crystal; case; functional; remark; result
the coincidence interface of Si-terminated NiSi2(111) with N-terminated TiN(111); matched at 7:12 surface cells, rotated by 10.9°, TiN strained by -2.8% and -2.8%; DFT-PBEsol; "the same calculation in r2SCAN missed its lab check; an idealized interface; a lower structure may exist; the parted face is only metastable"; "interfacial adhesion energy 2.69 J/m²; W_sep (each side retains its interfacial atoms) 3.13 J/m²"
coincidence interface of Al-terminated θ-CuAl2(001) with TiN(001); matched at 1:4 surface cells, rotated by 0°, TiN strained by 0.3% and 0.3%; DFT-r2SCAN; "this method missed its lab check; an idealized interface"; "interfacial adhesion energy 1.68 J/m²; W_sep (each side retains its interfacial atoms) 1.68 J/m²"
fcc Rh(111)/N-terminated NaCl-type TiN(111) (15 atomic layers)/fcc Rh(111) stack; listed from the bottom up, matched at 9:7:9 surface cells, strained by up to 1.2%, each crystal's close-packed rows turned from the last one's by 19° then 19°, the two leads twinned; DFT-r2SCAN; "this method missed its lab check; an idealized interface; it has moments that may be an artifact"; W_adh (TiN/upper Rh) 2.03 J/m²
the CsCl-type RuAl(110) / 4 atomic planes of bcc W(110) / CsCl-type RuAl(110) junction; listed from the bottom up, matched at 2:4:2 surface cells, strained by up to 3.9%, close-packed rows parallel; DFT-r2SCAN; "this method missed its lab check; an idealized interface; it has moments that may be an artifact"; Wa(W/top RuAl) 5.80 J/m²
junction with 4 atomic layers of NaCl-type TiC(001) sandwiched between bcc Mo(110) electrodes; listed from the bottom up, matched at 7:5:7 surface cells, strained by up to 2%, each crystal's close-packed rows turned from the last one's by 9° then 9°; DFT-r2SCAN; "this method missed its lab check; an idealized interface"; W_adh (TiC/upper Mo) 3.55 J/m²
C54 TiSi2(001) / 7 atomic planes of Ti-terminated rock-salt TiN(111) / C54 TiSi2(001) junction; listed from the bottom up, matched at 3:7:3 surface cells, strained by up to 3%, each crystal's close-packed rows turned from the last one's by 18° then 18°, with a the shortest axis and c the longest; DFT-r2SCAN; "this method missed its lab check; an idealized interface"; adhesion work between TiN and the top TiSi2 3.87 J/m²
fcc Cu(001) / Si-terminated C11b MoSi2(001) junction; listed from the bottom up, matched at 8:5 surface cells, strained by up to 0.1%, each crystal's close-packed rows turned from the last one's by 18°; DFT-r2SCAN; "this method missed its lab check; an idealized interface; it has moments that may be an artifact"; work of adhesion between bottom Cu and top MoSi2 2.93 J/m²
Ir(111) under a methylated silica monolayer that faces it with 2 methyl groups and 2 hydroxyl groups per Si8O12 cell; a model of a low-k dielectric; rev-vdW-DF2; "not checked against measurements; an idealized interface"; interfacial adhesion energy 0.202 J/m²
the coincidence interface of Rh(111) with Si-terminated 3C-SiC(111); matched at 4:3 surface cells, rotated by 30°, SiC strained by 0.7% and 0.7%; RPBE; "the same calculation in r2SCAN missed its lab check; an idealized interface"; interfacial adhesion energy 3.76 J/m²
fcc Rh(111) / Ir2Si-terminated MnP-type IrSi(101) junction; listed from the bottom up, matched at 12:3 surface cells, strained by up to 2.4%, close-packed rows parallel; RPBE; "the same calculation in r2SCAN missed its lab check; an idealized interface; a lower structure may exist"; work of adhesion between bottom Rh and top IrSi 3.00 J/m²
Mo(110) under a methylated silica monolayer that faces it with 4 hydroxyl groups per Si8O12 cell; a model of a low-k dielectric; DFT-r2SCAN; "not checked against measurements; an idealized interface"; interfacial adhesion energy 0.194 J/m²
hcp Ru(0001) / 4 atomic planes of hcp Ti(0001) / fcc Rh(111) junction; listed from the bottom up, matched at 16:13:16 surface cells, strained by up to 1.2%, each crystal's close-packed rows turned from the last one's by 14° then 14°; DFT-PBEsol; "the same calculation in r2SCAN missed its lab check; an idealized interface"; "work of adhesion (between the lower Ru and the Ti) 5.29 J/m²; thermodynamic work of adhesion, Ti/upper Rh interface 5.71 J/m²"
hcp Ru(0001) / 4 atomic planes of Mo2N (fcc metal with ordered N in half of its octahedral holes)(001) / hcp Ru(0001) junction; listed from the bottom up, matched at 17:6:17 surface cells, strained by up to 2.3%, each crystal's close-packed rows turned from the last one's by 4° then 4°; DFT-r2SCAN; "this method missed its lab check; an idealized interface"; W_adh (Mo2N/upper Ru) 3.49 J/m²
hcp Ru(0001) / B20 RhSi(001) junction; listed from the bottom up, matched at 14:4 surface cells, strained by up to 0.5%, each crystal's close-packed rows turned from the last one's by 9°; DFT-PBEsol; "the same calculation in r2SCAN missed its lab check; an idealized interface"; work of adhesion between bottom Ru and top RhSi 3.74 J/m²
Cu/Ru/Cu sandwich with fcc (111) leads and a 4-plane hcp Ru(0001) spacer; listed from the bottom up, matched at 13:12:13 surface cells, strained by up to 1.8%, each crystal's close-packed rows turned from the last one's by 16° then 16°, the two leads aligned; RPBE; "the same calculation in r2SCAN missed its lab check; an idealized interface"; thermodynamic work of adhesion, Ru/upper Cu interface 2.54 J/m²
bcc Mo(110) / L12 Zr3Al(111) junction; listed from the bottom up, matched at 18:4 surface cells, strained by up to 2.3%, close-packed rows parallel; DFT-PBEsol; "the same calculation in r2SCAN missed its lab check; an idealized interface"; work of adhesion between bottom Mo and top Zr3Al 4.47 J/m²
L12 Al3Sc(111) / CsCl-type RhAl(110) junction; listed from the bottom up, matched at 5:12 surface cells, strained by up to 1.5%, each crystal's close-packed rows turned from the last one's by 19°; DFT-PBEsol; "the same calculation in r2SCAN missed its lab check; an idealized interface"; work of adhesion per unit area for RhAl atop Al3Sc 2.68 J/m²
coincidence interface of Al3Sc(111) with N-terminated wurtzite AlN(000-1); matched at 4:13 surface cells, rotated by 13.9°, AlN strained by 3.2% and 3.2%; RPBE; "the same calculation in r2SCAN missed its lab check; an idealized interface; a lower structure may exist; depends a little on the partner's thickness"; interfacial adhesion energy 2.63 J/m²
coincidence interface of B20 CoSi(001) with Ru(0001); matched at 5:15 surface cells, rotated by 11.6°, Ru strained by 2.5% and -1.4%; DFT-r2SCAN; "this method missed its lab check; an idealized interface; the interface was relaxed in a higher electronic state; its electronic or magnetic state is unsure"; interfacial adhesion energy 3.57 J/m²
Ir/Ru/Ir sandwich with fcc (111) leads and a 2-plane hcp Ru(0001) spacer; listed from the bottom up, strained by up to 0.4%, close-packed rows parallel, the two leads aligned; DFT-r2SCAN; "this method missed its lab check; an idealized interface"; thermodynamic work of adhesion, Ru/upper Ir interface 5.53 J/m²
junction of (0001)-oriented hcp titanium with (110)-oriented bcc molybdenum; listed from the bottom up, matched at 14:15 surface cells, strained by up to 0.7%, close-packed rows parallel; RPBE; "the same calculation in r2SCAN missed its lab check; an idealized interface"; work of adhesion between bottom Ti and top Mo 4.30 J/m²
fcc Rh(111) / Mo-terminated A15 Mo3Si(001) junction; listed from the bottom up, matched at 15:4 surface cells, strained by up to 1.4%, each crystal's close-packed rows turned from the last one's by 14°; RPBE; "the same calculation in r2SCAN missed its lab check; an idealized interface"; work of adhesion between bottom Rh and top Mo3Si 4.35 J/m²
the fcc Cu(111) / 4 atomic planes of bcc Mo(110) / fcc Cu(111) junction; listed from the bottom up, matched at 10:8:10 surface cells, strained by up to 1.1%, each crystal's close-packed rows turned from the last one's by 6° then 6°, the two leads aligned; RPBE; "the same calculation in r2SCAN missed its lab check; an idealized interface"; thermodynamic work of adhesion, Mo/upper Cu interface 2.86 J/m²
W2N (fcc metal with ordered N in half of its octahedral holes)(001) / fcc Ir(111) junction; listed from the bottom up, matched at 5:15 surface cells, strained by up to 2.1%, each crystal's close-packed rows turned from the last one's by 4°; RPBE; "the same calculation in r2SCAN missed its lab check; an idealized interface; a lower structure may exist"; work of adhesion between W2N (bottom) and Ir (top) 3.70 J/m²